First-principles data

Crystal  Space group  Theory  Density ρ [g/cc]  Formation energy with respect to competing phases [meV/atom]  Crystal binding energy relative to isolated atoms [eV per atom]  Electronic DOS g(E_F) [per eV per atom]
Hf2BiN  P6_3/mmc  DFT-r2SCAN  13.70  212  5.82  0.40